[r²SCAN+rVV10] clean (100) face of silicon with p(2×2)-ordered buckled dimers, band of the symmetric C-H stretch of CH3 bonded to N (2 modes per cell) at the reacting site after the step SiMe3(NMe2) → SiMe3* + NMe2*, cell covering 1.2 square nanometres (remark: not checked against measurements; this method's intensities are noisy on Si and Ge, and weak ones by twofold or more; the product may have lower forms): infrared intensity (per cell, field normal to the surface) = 25 km/mol
[DFT (PBEsol)] (101)-oriented alpha-cristobalite SiO2 with 4.9 Q3 Si-OH surface sites per nm², band of the C-H stretch of CH bonded to two C and Hf (5 modes per cell) at the reacting site before the step O-Hf(C5H5)(NMe2)2* → O-HfH(C5H5)(NMe2)* + MeN=CH2 (earlier: HfCp(NMe2)3 binds at O-H and loses NMe2 as HNMe2), cell covering 1.6 square nanometres (remark: not checked against measurements; rough, from few k-points): infrared intensity (per cell, summed over both in-plane directions) = 21 km/mol
[r²SCAN+rVV10] β-Si3N4(0001) surface terminated with 6.0 OH and 6.0 NH per nm², band of the N-H stretch of hydrogen-bonded NH bonded to two Si (9 modes per cell), cell covering 1.5 square nanometres (remark: not checked against measurements): infrared intensity (per cell, field normal to the surface) = 87 km/mol